Q: What does r2SCAN+rVV10 give for ZnNiLi2As2 [P-4m2, #115]?
A: The volume is 15.6 Å³/atom.

Q: What does HSEsol give for Ac4Be3O9 [Amm2]?
A: The volume is 15.3 Å³/atom.

Task: estimate the r2SCAN result for W2CuN3 [P-3m1, #164].
Answer: volume 10.7 Å³/atom

Q: What does PBE0 give for PtMg7Ca24O32 [C2/m, #12]?
A: The volume is 12.8 Å³/atom.

Task: estimate the r2SCAN+rVV10 result for AgTa35Te5Se5 [P4, #75].
Answer: volume 20.0 Å³/atom

Task: estimate the HSE06 result for AcCu7In6O14 [R-3].
Answer: volume 14.5 Å³/atom

Q: What does r2SCAN+U give for Zn5Ni24MnO30 [C2/m]?
A: The volume is 9.3 Å³/atom.

Task: estimate the r2SCAN+U+rVV10 result for TlFe(CO3)(SeO3) [R-3].
Answer: volume 13.8 Å³/atom

Task: estimate the HSE06 result for SrNb2O4 [Pbcm].
Answer: volume 13.2 Å³/atom

Task: estimate the HSE06 result for La24V7O48B [P1, #1].
Answer: volume 15.9 Å³/atom

Q: What does r2SCAN+rVV10 give for In2Se5 [C2/c, #15]?
A: The volume is 28.4 Å³/atom.

Q: What does r2SCAN give for Hg2Rh4PrB2 [P-31m, #162]?
A: The volume is 16.3 Å³/atom.

Q: What does r2SCAN give for Ga4Ni2Mn [R-3m, #166]?
A: The volume is 13.7 Å³/atom.

Q: What does r2SCAN give for Pd2Rh2Zr [Cmmm, #65]?
A: The volume is 15.4 Å³/atom.

Task: estimate the r2SCAN+rVV10 result for Ag5Bi4Se4S5 [I4/mmm].
Answer: volume 22.7 Å³/atom

Task: estimate the r2SCAN result for SrHg3Ti4O12 [Im-3].
Answer: volume 11.5 Å³/atom